Calculated properties

Compound, Symmetry, Theory, Phonon cut-off frequency ν_max [1/cm], Average phonon frequency ⟨ω⟩ [1/cm], T_D derived from the average phonon frequency [K], Width of the widest forbidden frequency range between phonon bands [1/cm], Zero-point vibrational energy [meV/atom], Gravimetric heat capacity at constant volume (298 K) [J/(g K)]
Cu2CrTe4, #121, r2SCAN+rVV10, 286, 131, 251, 63, 24.4, 0.242